DFT results

When aqueous-phase [Mo(NO₃)(H₂O)₅]2+ (octahedral, quartet, ligand bound by 1 O; ligand, in any protonation state: nitrate) is calculated with ωB97M-V/SMD//B3LYP-D4 with no outer waters, the Wiberg bond order from Mo to the ligand's O is 0.43, the lowest Wiberg bond order from Mo to water is 0.36 and the highest Wiberg bond order from Mo to water is 0.39.

We ran ωB97M-V/SMD//B3LYP-D4 with no outer waters on aqueous [MoO2(O2)(H2O)2] (roughly trigonal prismatic, singlet, ligand bound by 2 O; ligand, in any protonation state: peroxide) and found that its Wiberg bond order from Mo to the ligand's O is 0.69, its lowest Wiberg bond order from Mo to oxo is 1.60, its highest Wiberg bond order from Mo to oxo is 1.62, its lowest Wiberg bond order from Mo to water is 0.29 and its highest Wiberg bond order from Mo to water is 0.30.

We ran ωB97M-V/SMD//B3LYP-D4 with no outer waters on [MoO₂(H₃SiO₄)(OH)(H₂O)₂] in aqueous solution (distorted octahedral, singlet, ligand bound by 1 O, protonated at O ×3; ligand, in any protonation state: silicate) and found that its Wiberg bond order from Mo to the ligand's O is 0.62, its lowest Wiberg bond order from Mo to oxo is 1.73, its highest Wiberg bond order from Mo to oxo is 1.74, its Wiberg bond order from Mo to hydroxide is 0.76 and its Wiberg bond order from Mo to water is 0.17.